Simulation summary

According to LDA (VWN), V2NbMoC3 in R3m has a near-Fermi-level density of states (DOS, window half-width ≈ 0.2 eV) of 0.589 states/eV per atom.
According to r2SCAN, Au3AgZn2 in P4/mmm has a near-Fermi-level density of states (DOS, window half-width ≈ 0.2 eV) of 0.248 states/eV per atom.
According to LDA, MgTaCu2 in Fm-3m has a near-Fermi-level density of states (DOS, window half-width ≈ 0.2 eV) of 0.470 states/eV per atom, a Fermi velocity averaged over the Fermi surface of 4.960 10⁵ m/s, a G_VRH of 68.23 GPa, an E_Hill of 179.0 GPa, an elastic stiffness constant C11 of 209.7 GPa and an elastic stiffness constant C12 of 133.2 GPa.
According to PBEsol+SOC, full-Heusler MnRh2Sn has a near-Fermi-level density of states (DOS, window half-width ≈ 0.2 eV) of 0.524 states/eV per atom, a maximum local spin moment of 3.761 Bohr magnetons and a max. abs. orbital moment on a single atom of 0.021 Bohr magnetons.
At the r²SCAN+rVV10 level, Ni2CuGa4 in I4/mmm shows a near-Fermi-level density of states (DOS, window half-width ≈ 0.2 eV) of 0.337 states/eV per atom.
At the HSE06 level, V2PdN in P63/mmc (in the Ti2PdN lattice) shows a near-Fermi-level density of states (DOS, window half-width ≈ 0.2 eV) of 0.519 states/eV per atom.
According to r²SCAN+SOC, La3In2Si in P-3m1 has a near-Fermi-level density of states (DOS, window half-width ≈ 0.2 eV) of 0.472 states/eV per atom.
At the GAM level, CoNiAg in I4mm shows a near-Fermi-level density of states (DOS, window half-width ≈ 0.2 eV) of 0.902 states/eV per atom, a Fermi velocity averaged over the Fermi surface of 2.750 10⁵ m/s, a spin polarisation near the Fermi level of -69.07 % and a maximum local spin moment of 1.915 Bohr magnetons.